DFT results

compound; symmetry; case; method; remark; result
defect chalcopyrite ZnAl2Se4; -; Mg atom occupying an Al lattice site, 2b (0 0 0.5), allowed μ_i giving the lowest defect E_form; r2SCAN with HSE06 band edges; further charges may be stable; "charge-state +1 formation energy (E_F at the VB maximum) 1.56 eV; charge-state 0 formation energy (E_F at the VB maximum) 1.11 eV; charge-state -1 formation energy (E_F at the VB maximum) 1.90 eV"
ilmenite-type CaSnO3; -; Al atom occupying a Sn lattice site, optimal growth conditions for forming the defect; r2SCAN with HSE06 band edges; -; charge-state +2 formation energy (E_F at the VB maximum) 1.12 eV
Mg2Si2AsP3; C2; Nb on Si's site, in the growth that favours it most; r2SCAN with HSE06 band edges; -; "charge-state +1 formation energy (E_F at the VB maximum) 1.51 eV; charge-state 0 formation energy (E_F at the VB maximum) 2.47 eV; charge-state -1 formation energy (E_F at the VB maximum) 4.35 eV; charge-state -2 formation energy (E_F at the VB maximum) 7.20 eV"
Bi2GeO5; Cmc21; Ge vacancy, in the growth that favours it most; r2SCAN with HSE06 band edges; -; charge-state -4 formation energy (E_F at the VB maximum) 11.22 eV